formula, symmetry, system, experiment, method, result
InAlSb₂, "I4̄2d, tetragonal", -, -, HSE06+D3, calculated band gap 1.57 eV
BaNb₃O₆, "R32, rhombohedral", -, -, r2SCAN meta-GGA, density 5.67 g/cm³; energy above competing phases 22 meV/atom; cohesive energy 6.70 eV/atom; states at Fermi level 0.21 per eV per atom
HfSb, "Cmcm, orthorhombic", -, -, r2SCAN meta-GGA, energy of formation -0.62 eV/atom
Li₃BaCaPN₄, "Cc, monoclinic", -, -, r2SCAN meta-GGA, energy of formation -0.95 eV/atom
TiFe₄Co₄, "I4/mmm, tetragonal", (301)-oriented surface, -, r2SCAN meta-GGA, surface energy 2.47 J/m2
BeAl2SnN4, Cm, -, -, r2SCAN meta-GGA, bulk modulus 187 GPa
Ag₃₂Pt(SO₄)₈Te₇, "R3, rhombohedral", -, -, r2SCANh, calculated band gap with spin-orbit coupling 1.71 eV; density 6.64 g/cm³; energy above competing phases 36 meV/atom
Li₃Ta₈Os₃Ir₅Sn₅Ge₃, "Pmm2, orthorhombic", -, -, r2SCAN meta-GGA, shear modulus 87 GPa; Young's modulus 227 GPa
ScCu₄Au, "F4̄3m, cubic", -, -, r2SCAN meta-GGA, energy of formation -0.33 eV/atom
Mg₃Ag₅, "P4̄m2, tetragonal", -, -, DFT-LDA, bulk modulus 95 GPa
LaAg₈Te₆, "R3̄, rhombohedral", -, -, r2SCAN+rVV10, bulk modulus 33 GPa
sodium peroxide, "Cmce, orthorhombic", "element: Na, temperature: 600, vacancies: 2", -, "PET-MAD corrected by r2SCAN, by classical dynamics", "log10 of Na's tracer diffusion coefficient (or its upper limit) at 600 K with 2% of its sites empty, in dynamics under a potential corrected by DFT -7.05 cm²/s; log ionic conductivity of Na (or its upper limit) at 600 K with 2% of its sites empty -1.80 log₁₀ of S/cm"
Ta₃NbC₃P₂, "P2/m, monoclinic", -, -, r2SCAN meta-GGA, volume 12.9 Å³/atom
X2-LSO, "C2/c, monoclinic", -, density 7.4 g/cm³ (Ce-activated scintillator), r2SCAN meta-GGA, density 7.42 g/cm³; energy above competing phases -10 meV/atom; cohesive energy 7.06 eV/atom
Ga₃₃O₄₇, "Pm, monoclinic", -, -, r2SCAN meta-GGA, volume 10.9 Å³/atom
CaIn₂As₂, "R3̄m, rhombohedral", -, -, r2SCAN meta-GGA, bulk modulus 53 GPa
Ba₄Pt₆O₁₉, "I23, cubic", -, -, r2SCAN meta-GGA, net moment 0.00 μB/atom
strontium oxide, "P3̄m1, trigonal", -, "SrO (Fm-3m): cohesive energy 5.193 eV per atom (atomization energy of the solid, per formula unit); SrO (rock salt, Fm-3m): density 5.009 g/cm³ (298 K, X-ray density)", r2SCAN meta-GGA, density 5.02 g/cm³; energy above competing phases 22 meV/atom; cohesive energy 5.27 eV/atom
zirconium nickel tin, "Pnma, orthorhombic", -, -, r2SCAN meta-GGA, energy of the cheapest swap of two unlike atoms 2.17 eV
GeAs₂Te₅, "Pnma, orthorhombic", -, -, r2SCAN+rVV10, shear modulus 6 GPa; Young's modulus 15 GPa
Ca3Al2Ti3O12, Ia-3d, -, -, DFT (PBEsol), net moment 0.00 μB/atom
Y₅Ir₄Ge₁₀, "P4/mbm, tetragonal", -, -, r2SCAN meta-GGA, bulk modulus 127 GPa
HfFeSi2, Pbam, -, -, r2SCAN meta-GGA, volume 14.0 Å³/atom
Zr₂Si₂SbSe, "P4/nmm, tetragonal", -, -, r2SCAN meta-GGA, energy of formation -0.92 eV/atom
inverse perovskite Ca₃SnO, -, -, -, r2SCAN meta-GGA, density 3.79 g/cm³; cohesive energy 4.28 eV/atom
Mg3Ga10As12, P3m1, -, -, r2SCAN meta-GGA, shear modulus 40 GPa; Young's modulus 101 GPa
NiIrSn2, Pnnm, "(120) surface, no spin", -, r2SCAN+rVV10, work function 4.44 eV
SnGe₂O₆, "P4₂/mnm, tetragonal", -, -, r2SCAN meta-GGA, volume 10.2 Å³/atom
Fe₃Pd, "Fm3̄m, cubic", -, -, r2SCAN meta-GGA, energy of formation 0.02 eV/atom
AuAl, P21/c, (10-2) surface, -, r2SCAN meta-GGA, work function 4.57 eV
LiGaZrSn2Ta2O13, P21, interstitial H, -, "r2SCAN, against HSE06's band edges", "defect's donor level, below the conduction-band bottom 0.70 eV; defect's acceptor level, above the valence-band top 4.65 eV; defect's deepest level, from the nearer band edge 0.70 eV; formation energy of interstitial H⁺ at the valence-band top, from H2 gas -2.90 eV"
Cs₂VSbSeS₄, "Pnma, orthorhombic", -, -, an optimally tuned hybrid (PBE-based), tuned share of exact exchange at short range 34.3 %; spread of the Wannier function that it's tuned on 2.78 Å²